Computed values

formula, symmetry, case, functional, remark, result
AgAu2Sc3, No. 123, -, GGA-PBEsol, without LO-TO splitting, maximum zone-center phonon frequency (no LO-TO splitting) 231 1/cm
La5Nb2O12, C2/m, -, MACE-MPA-0 (machine-learned potential), -, B0 130 GPa
GeBiSbS4, -, sheet, r²SCAN, doubtful, ionization potential (IP) 6.2 eV
Ca2ZrO4, I4/mmm, on the lattice of Ca2MoO4, HSE, -, computed electronic band gap 5.2 eV
Ti2Co3NiSiGe3, P1, -1% uniaxial strain along [100], HSE, -, computed electronic band gap 0.0 eV
HfSeH2, R3m, -, vdW-DF2, -, B0 94 GPa
C22H14N2O2S, No. 15, -, r2SCAN+D4, doubtful, directionally averaged hole effective mass (harmonic mean) 7.458 m0
ordered Mg0.25Cd0.75Te, No. 121, biaxially strained by -1.5% in the (110) plane, GGA-PBEsol, -, average electron effective mass 0.09 m0
Al2Se5, No. 12, at p = 4.5 GPa, rVV10, -, volume 23 Å³/atom
AsIn6P3Sb2, No. 156, -, OFR2, -, volume 29 Å³/atom
C12Zr, No. 225, -, TM, -, computed electronic band gap 0.0 eV
Ca2NiO4, No. 139, antiferromagnetic order between adjacent (101) planes, r²SCAN, -, density ρ 4.226 g/cm³; ⟨dNN⟩ 1.993 angstrom